Computed values

Mg5Rh6Sn in Cmmm, #65 was studied in r²SCAN, where its formation energy equals -0.57 eV/atom.
Sr3HfRuO7 in I4mm, #107 was studied in r²SCAN, where its field gradient Vzz (Hf) equals 20.4 ×10²¹ V/m², its field gradient's asymmetry (Hf) equals 0.01, its quadrupole coupling size (Hf) equals 1663 MHz, its highest NQR line (Hf) equals 356 MHz, its field gradient Vzz (Ru) equals -8.08 ×10²¹ V/m² and its field gradient's asymmetry (Ru) equals 0.00.